crystal; case; theory; remark; result
reaction RuCp2* → Ru(cyclo[CCHCHCHCH])(Cp)* + H* on Ru(0001) precovered with 7.5 CO per nm²; 1.59 nm² cell; rev-vdW-DF2; "this method missed its lab check on clean surfaces' barriers; any barrier to entering the layer is left out"; transition-state energy relative to the gas-phase reactant -1.13 eV
isolated slab with 6 metal-atom layers built from bulk P21/c HfO2 in the (001) orientation; 2×1 cell, bare, doped with 1 Ba for Hf and 1 O vacancy per 53 Å² cell, dopants in the outermost cation layer; one-shot HSE06 on r2SCAN+rVV10 orbitals and geometries; "not checked against measurements; includes a lasting rearrangement of the host"; solution energy per Ba, taking up rock-salt BaO and giving off monoclinic HfO2 -1.686 eV per Ba